DFT results

a-InGaZnO (In:Ga:Zn = 2:1:1), In atom (neighbours O at 2.03, 2.05, 2.07, 2.19 and 2.52 Å; nearest metal Ga at 3.07 Å; 3.07 Å from the defect) at interstitial H (charge +1; as a hydroxyl; nearest metals Zn at 2.5 Å, In at 2.5 Å, In at 2.6 Å, Ga at 2.7 Å and In at 3.1 Å) by HSE06 ΔSCF on r²SCAN geometries (remark: not checked against measurements; a learned potential made the glass; without the cell's charged background, about 0.2 eV higher per unit of positive charge) => core-level In 3d binding-energy shift (relative to its element's mean in the defect-free film) 0.50 eV
low-density a-InGaZnO4 (ρ = 4.75 g/cm³), In atom (with a share of the trapped electrons; neighbours O at 2.16, 2.19 and 2.30 Å; nearest metal In at 2.90 Å; 3.25 Å from the defect) at an O vacancy holding one H (charge -1; as H on metal; the missing O was bonded to 2 In and 1 Ga; nearest metals Ga at 1.8 Å, In at 2.2 Å, Zn at 2.7 Å, Ga at 3.0 Å and In at 3.2 Å) by HSE06 ΔSCF on r²SCAN geometries (remark: not checked against measurements; a learned potential made the glass; it may ionize in a larger cell; metals trap two of the electrons, and in HSE06 such forms are almost never as stable as charge +1; without the cell's charged background, about 0.2 eV higher per unit of positive charge) => core-level In 3d binding-energy shift (relative to its element's mean in the defect-free film) -0.75 eV
amorphous ternary oxide containing indium and gallium in a mole ratio of 1 to 2, In atom (with a share of the trapped electrons; neighbours O at 2.06, 2.18, 2.21 and 2.35 Å; nearest metal In at 2.77 Å; 3.78 Å from the defect) at interstitial H (charge -1; as a hydroxyl; nearest metals Ga at 2.3 Å, Ga at 2.5 Å, In at 2.7 Å, Ga at 2.9 Å and In at 3.1 Å) by LAK ΔSCF on r²SCAN geometries (remark: not checked against measurements; a learned potential made the glass; metals trap two of the electrons, and in HSE06 such forms are almost never as stable as charge +1; without the cell's charged background, about 0.2 eV higher per unit of positive charge) => core-level In 3d binding-energy shift (relative to its element's mean in the defect-free film) -0.39 eV
amorphous In-Ga-Zn oxide (In:Ga:Zn = 4:2:3), In atom (neighbours O at 2.12, 2.22, 2.23, 2.24 and 2.60 Å; H at 1.87 Å; nearest metal Zn at 3.36 Å; 1.87 Å from the defect) at interstitial H (charge -1; as H on metal; nearest metals In at 1.9 Å, In at 1.9 Å, Zn at 3.5 Å, Zn at 3.5 Å and In at 3.6 Å) by HSE06 ΔSCF on r²SCAN geometries (remark: not checked against measurements; a learned potential made the glass; usually not the lowest form at this charge; includes a lasting rearrangement of the glass; without the cell's charged background, about 0.2 eV higher per unit of positive charge) => core-level In 3d binding-energy shift (relative to its element's mean in the defect-free film) 0.26 eV
amorphous ternary oxide containing indium and gallium in a mole ratio of 3 to 1, In atom (with a share of the trapped electrons; neighbours O at 2.04, 2.11 and 2.16 Å; nearest metal In at 2.84 Å; 3.18 Å from the defect) at interstitial H (charge -1; as a hydroxyl; nearest metals In at 2.6 Å, In at 2.6 Å, In at 2.7 Å, Ga at 2.8 Å and Ga at 2.9 Å) by LAK ΔSCF on r²SCAN geometries (remark: not checked against measurements; a learned potential made the glass; it may ionize in a larger cell; metals trap two of the electrons, and in HSE06 such forms are almost never as stable as charge +1; without the cell's charged background, about 0.2 eV higher per unit of positive charge) => core-level In 3d binding-energy shift (relative to its element's mean in the defect-free film) -0.60 eV
bixbyite indium oxide, (V_O–F_O) defect complex, charge +1, atom: In with 4 O at 2.12 to 2.28 Å and 1 F at 2.52 Å, 1.9 Å from the defect by HSE06 ΔSCF on r²SCAN geometries (remark: such values missed their lab check, which had only other elements) => core-level In 3d binding-energy shift (relative to the same site in the perfect crystal) 0.05 eV, core-level In 3d binding-energy shift (relative to the mean over In's sites in the perfect crystal) 0.07 eV
a-InGaZnO (In:Ga:Zn = 2:1:2), In atom (with a share of the trapped electrons; neighbours O at 2.10, 2.24, 2.32, 2.39 and 2.43 Å; nearest metal In at 2.83 Å; 2.41 Å from the defect) at interstitial H (charge -1; as a hydroxyl; nearest metals Ga at 2.3 Å, In at 2.4 Å, In at 2.6 Å, Zn at 2.7 Å and In at 2.9 Å) by r²SCAN ΔSCF (remark: not checked against measurements; a learned potential made the glass; metals trap two of the electrons, and in HSE06 such forms are almost never as stable as charge +1; without the cell's charged background, about 0.2 eV higher per unit of positive charge) => core-level In 3d binding-energy shift (relative to its element's mean in the defect-free film) -0.09 eV
a-InGaZnO (In:Ga:Zn = 10:1:1), In atom (neighbours O at 2.06, 2.08, 2.12 and 2.25 Å; H at 1.81 Å; nearest metal In at 3.14 Å; 1.81 Å from the defect) at an O vacancy holding one H (charge -1; as H on metal; the missing O was bonded to 4 In; nearest metals In at 2.2 Å, In at 2.2 Å, In at 2.2 Å, In at 2.3 Å and In at 3.6 Å) by LAK ΔSCF on r²SCAN geometries (remark: not checked against measurements; a learned potential made the glass; it may ionize in a larger cell; metals trap two of the electrons, and in HSE06 such forms are almost never as stable as charge +1; without the cell's charged background, about 0.2 eV higher per unit of positive charge) => core-level In 3d binding-energy shift (relative to its element's mean in the defect-free film) 0.03 eV
a-InGaZnO (In:Ga:Zn = 3:1:2), In atom (neighbours O at 2.04, 2.05, 2.14 and 2.18 Å; nearest metal Ga at 3.06 Å; 3.31 Å from the defect) at an O vacancy (charge +2; the missing O was bonded to 2 In and 1 Ga; nearest metals Ga at 2.4 Å, In at 2.6 Å, Ga at 3.2 Å, In at 3.3 Å and Zn at 3.4 Å) by HSE06 ΔSCF on r²SCAN geometries (remark: not checked against measurements; a learned potential made the glass; without the cell's charged background, about 0.2 eV higher per unit of positive charge) => core-level In 3d binding-energy shift (relative to its element's mean in the defect-free film) 0.58 eV
a-InGaZnO (In:Ga:Zn = 2:3:1), In atom (with a share of the trapped electrons; neighbours O at 2.19, 2.21, 2.35 and 2.39 Å; nearest metal Ga at 2.83 Å; 3.14 Å from the defect) at interstitial H (charge -1; as a hydroxyl; nearest metals Ga at 2.5 Å, Ga at 2.6 Å, Ga at 2.6 Å, In at 2.9 Å and In at 2.9 Å) by HSE06 ΔSCF on r²SCAN geometries (remark: not checked against measurements; a learned potential made the glass; it may ionize in a larger cell; metals trap two of the electrons, and in HSE06 such forms are almost never as stable as charge +1; without the cell's charged background, about 0.2 eV higher per unit of positive charge) => core-level In 3d binding-energy shift (relative to its element's mean in the defect-free film) -0.71 eV
a-InGaZnO (In:Ga:Zn = 3:1:1), In atom (with a share of the trapped electrons; neighbours O at 2.12, 2.12, 2.32 and 2.50 Å; nearest metal Ga at 2.71 Å; 1.69 Å from the defect) at an O vacancy (charge 0; the missing O was bonded to 3 In and 1 Ga; nearest metals In at 1.7 Å, Ga at 1.7 Å, In at 2.6 Å, In at 2.8 Å and In at 3.5 Å) by HSE06 ΔSCF on r²SCAN geometries (remark: not checked against measurements; a learned potential made the glass) => core-level In 3d binding-energy shift (relative to its element's mean in the defect-free film) -0.31 eV
a-InGaZnO (In:Ga:Zn = 5:1:3), In atom (neighbours O at 2.11, 2.13, 2.15, 2.29, 2.31 and 2.36 Å; nearest metal Ga at 3.02 Å; 2.77 Å from the defect) at interstitial H (charge +1; as a hydroxyl; nearest metals Zn at 2.4 Å, In at 2.7 Å, Ga at 2.8 Å, In at 2.8 Å and Zn at 3.0 Å) by r²SCAN ΔSCF (remark: not checked against measurements; a learned potential made the glass; without the cell's charged background, about 0.2 eV higher per unit of positive charge) => core-level In 3d binding-energy shift (relative to its element's mean in the defect-free film) 0.10 eV
amorphous ternary oxide containing indium and zinc in a mole ratio of 1 to 1, In atom (neighbours O at 2.07, 2.10, 2.13, 2.18 and 2.29 Å; nearest metal In at 3.13 Å; 2.34 Å from the defect) at an O vacancy (charge +2; the missing O was bonded to 4 In; nearest metals In at 1.8 Å, In at 2.3 Å, In at 2.7 Å, In at 2.7 Å and In at 3.4 Å) by LAK ΔSCF on r²SCAN geometries (remark: not checked against measurements; a learned potential made the glass; the structure isn't a minimum in HSE06; includes a lasting rearrangement of the glass; without the cell's charged background, about 0.2 eV higher per unit of positive charge) => core-level In 3d binding-energy shift (relative to its element's mean in the defect-free film) -0.03 eV
amorphous ternary oxide containing indium and gallium in a mole ratio of 1 to 1, In atom (neighbours O at 2.05, 2.06, 2.13, 2.17 and 2.20 Å; nearest metal Ga at 3.07 Å), sample 2, generated by quenching, no defect introduced by r²SCAN ΔSCF (remark: not checked against measurements; a learned potential made the glass) => core-level In 3d binding-energy shift (relative to its element's mean in the defect-free film) -0.13 eV
ZB indium phosphide, H_i center, charge +1, atom: In with 1 H at 2.14 Å and 3 P at 2.50 Å, 2.1 Å from the defect by HSE06 ΔSCF on r²SCAN geometries (remark: such values missed their lab check, which had only other elements; one k-point can split like atoms by about 0.3 eV) => core-level In 3d binding-energy shift (relative to the perfect crystal) 0.91 eV
a-InGaZnO (In:Ga:Zn = 5:1:6), In atom (with a share of the trapped electrons; neighbours O at 2.06, 2.13, 2.25 and 2.27 Å; nearest metal Zn at 3.18 Å; 1.96 Å from the defect) at an O vacancy holding one H (charge -1; as H on metal; the missing O was bonded to 1 In, 1 Ga and 1 Zn; nearest metals In at 1.7 Å, In at 2.0 Å, In at 2.3 Å, Zn at 2.3 Å and Zn at 3.7 Å) by r²SCAN ΔSCF (remark: not checked against measurements; a learned potential made the glass; the structure isn't a minimum in HSE06; metals trap two of the electrons, and in HSE06 such forms are almost never as stable as charge +1; without the cell's charged background, about 0.2 eV higher per unit of positive charge) => core-level In 3d binding-energy shift (relative to its element's mean in the defect-free film) -0.39 eV